DFT results

## β-Ga2O3 (C2/m), C on O's site next to a vacancy of O, charge -1, spin 1/2, on the O site with 3 Ga at a mean 1.91 Å and the O site with 4 Ga at a mean 2.01 Å, about Cs symmetry, nucleus: O with 3 Ga at 1.83 to 1.93 Å, 1.86 Å from the atom with the most spin, mean of 2 alike
r2SCAN on HSE06 geometries results
remark: this charge is never the stable one
¹⁷O quadrupolar coupling constant CQ: 6.53 MHz
∫(ρ↑ − ρ↓) dV over the atom's Voronoi cell: 0.067 electrons

## amorphous In-Ga-Zn oxide (In:Ga:Zn = 5:1:6), In atom (bonded to 5 O; 3.97 Å from the defect) at interstitial H (charge +1; as a hydroxyl; nearest metals Zn at 2.4 Å, In at 2.5 Å, In at 2.6 Å, In at 2.7 Å and In at 3.0 Å)
DFT (r2SCAN) results
remark: not checked against measurements; a learned potential made the glass; the structure isn't a minimum in HSE06; without the cell's charged background, about 0.2 eV higher per unit of positive charge; with the core hole its sign may differ
In 1s BE shift (initial state only) vs. mean In BE of the defect-free film: 0.30 eV
In 1s binding energy shift in the initial-state approximation, relative to the same atom without the defect: -0.12 eV

## α-cristobalite SiO2(101) with 4.9 single silanols per nm², reaction O-H* + Si(OMe)4 → O-Si(OMe)3* + MeOH (first ligand exchange), 1.63 nm² cell
r2SCAN+rVV10 results
H-O distance at the transition state (a bond that the reaction forms, shorter of two): 1.25 Å
H-O distance at the transition state (a bond that the reaction forms, longer of two): 1.27 Å
TS bond length of the new Si-O bond: 1.70 angstrom
transition-state O-H bond length, shorter of the two bonds broken: 1.14 angstrom
transition-state O-H bond length, longer of the two bonds broken: 1.16 angstrom
TS bond length of the scissile Si-O bond: 1.80 angstrom

## rutile SnO2 (P42/mnm), N incorporated on the O sublattice, total magnetic moment 2 μB for q = +1 and 1 μB for q = 0
DD-r2SCAN results
remark: one charge is never the lowest (negative U); such values missed their lab check
vertical emission energy for radiative electron capture at charge state +1: 1.59 eV
vertical hole photoionization energy of the defect in charge state +1: 2.40 eV

## Ge(100)-(2×1), with one SH and one H on each dimer, and every SH on the same side of the row, band of the S-H stretch of SH bonded to Ge and Hf (one mode per cell) at the reacting site after the step S-H* + HfCl4 → S-HfCl3* + HCl, 1.3 nm² cell
rev-vdW-DF2 results
remark: not checked against measurements; the product may have lower forms
per-cell infrared absorption intensity for light polarized normal to the surface: 0.4 km/mol

## θ-Al2O3 (C2/m), complex formed by a vacant O site and F incorporated on the O sublattice, charge 0, spin 1/2, on the O site with 3 Al at a mean 1.83 Å and the O site with 3 Al at a mean 1.79 Å, about C1 symmetry, nucleus: O with 4 Al at 1.79 to 2.04 Å, 3.06 Å from the atom with the most spin
DD-PBE0 on HSE06 geometries results
¹⁷O Fermi contact term: -62.6 MHz
uniaxial hyperfine constant b of the oxygen-17 nucleus (A∥ = a + 2b): -6.16 MHz
¹⁷O quadrupolar coupling constant CQ: -1.30 MHz
∫(ρ↑ − ρ↓) dV over the atom's Voronoi cell: 0.054 electrons

## orthorhombic Hf1 Si2 (Cmcm), free-standing [100] nanowire (d = 0.58 nm), 6-atom Hf2Si4 repeat unit
PBEsol on rescaled r2SCAN geometries results
remark: not checked against measurements
excess energy with respect to bulk at 0 K: 1.613 eV per atom
excess energy per unit nominal surface area at 0 K: 2.35 J m⁻²

## aqueous-phase F⁻ attack that cleaves the Si–N bond of the SiN_x model cluster Si(NH2)3-NH2, 2 additional explicit water molecules, 1 M etchant, associative mechanism
PBE0-D3(BJ)/SMD//B3LYP-D4 results
remark: this method missed its lab check; ωB97M-V's Si-N barriers are far below those from measured etch rates
largest free energy barrier at 25 °C measured from the reactants or any preceding minimum: 69.9 kJ mol⁻¹
log10(k_Eyring/s⁻¹) per bond at 25 °C with 1 mol/L etchant: 0.5

## [Hf(C4H3O5)(OH)3]²⁻(aq), octahedral, singlet, ligand bound by 1 alcohol O and 2 carboxyl O; ligand, in any protonation state: L-malate
B3LYP-D4/C-PCM with 12 explicit outer waters results
d_mean(Hf–O_alc): 2.100 angstrom
average Hf–O bond distance for coordinated carboxy groups: 2.234 angstrom
mean Hf–O(hydroxo) distance: 2.054 angstrom
number of hydrogen bonds donated to outer-sphere water molecules: 2
H-bond count with outer waters (solute as acceptor): 9

## Al(CH3) on Al-terminated D0₂₃-ZrAl3(110)
RPBE//rev-vdW-DF2 results
remark: the same calculation in rev-vdW-DF2 missed its lab check
formation energy, ΔE_form, using solid Al, CH4 gas and H2 gas as references: 0.35 eV

## (0001) face of 4H-SiC with one H on each top Si atom, after adsorbing 6.1 HF units per nm², in-plane supercell area: 0.98 nm2
r2SCAN+rVV10 results
remark: a rebuilt layer, which a real surface needn't reach; from a provisional projection; on the hexagonally stacked one of this polytype's two terraces
average ICOHP per intact C–Si backbond prior to modification, for raised surface C coordinated to 1 added H: -7.02 eV
average ICOHP of the intact C–Si back bonds after modification for a lifted surface C atom bonded to 1 added H: -7.04 eV

## monoclinic HfO2 (P21/c), Lu on Hf's site next to Lu on Hf's site, net spin 0 μB at charge 0 and 1 μB at charge -1, in a metastable form at charge -1
hybrid DFT (HSE06) results
remark: one charge is never the lowest (negative U)
acceptor ionization energy (0/-1): 1.55 eV
transition level ε(0/-1) measured down from the CBM: 4.17 eV

## (0001)-oriented wurtzite Al0.67Sc0.33N between shorted (111)-oriented platinum electrodes, 8 cation planes thick, ordered alloy with zigzag chains of the rarer cation, fcc Pt strained to fit the film, abrupt single-domain model, polarized from bottom to top, with one added N atom in the layer of cation plane 4 from the bottom, one per 55 Å², neutral cell
r2SCAN+rVV10 results
remark: not checked against measurements
closest N–Sc separation for the added N after ionic relaxation: 2.14 angstrom
distance from the added N to the nearest N (after relaxation): 1.43 Å
closest N–Al separation for the added N after ionic relaxation: 1.85 angstrom

## cubic In2O3, complex formed by a vacant O site and Zn incorporated on the In sublattice, ground-state configuration in each charge state
hybrid DFT (HSE06) results
remark: not checked against measurements
relaxation volume at charge +1, Fermi level at the top of the valence band: -1.6 Å3
relaxation volume at charge +1, Fermi level at the bottom of the conduction band: 4.4 Å3
lowest (most negative or least positive) strain derivative of the formation energy among defect orientations, (001) biaxial tension, charge state +1, Fermi level at the valence band maximum: 11 meV/%
max. slope of formation energy vs. (001) biaxial tensile strain across orientational variants of the defect, q = +1, EF = VBM: 23 meV/%
strain sensitivity of the defect formation energy under [110] uniaxial tensile stress, signed minimum over orientations (q = +1, Fermi level at VBM): -27 meV/%
formation energy change per unit tensile strain under [110] uniaxial stress, highest value over orientations, q = +1, EF at the valence band maximum: 38 meV/%

## NH2/NH-terminated β-Si3N4(0001) (6.0 NH2/nm², 6.0 NH/nm²), etch step (*N)2(*NH)Si(OH) + HCl(g) → (*N)2(*NH)SiCl + H2O(g) (HCl replacing OH), lateral cell size: 1.50 nm²
r2SCAN+rVV10 results
remark: not checked against measurements
energy of the separated products relative to the separated reactants: 0.31 eV
reaction energy from separated reactants to adsorbed products: -0.19 eV
desorption energy of the gas-phase product: 0.49 eV

## H2O on Al/Ru-terminated RuAl(110)
optB88-vdW//rev-vdW-DF2 results
remark: the same calculation in rev-vdW-DF2 missed its lab check
surface binding energy of the adsorbate, Eb (negative if bound): -0.53 eV